First-principles data

Ir-site Cu at the commensurate IrAl(110)/TaN(0001) heterointerface, with TaN in the WC structure type and Ta-terminated, solute occupying the most compressed Ir site, one per 1.14 nm², surface cells matched 9:16, rotated by 5.9°, TaN strained -0.4% and -4.2% by DFT (r2SCAN) (remark: not checked against measurements; an idealized interface, with no sites tried inside the TaN) -> segregation energy from a substitutional site in bulk IrAl (negative if bound) 0.51 eV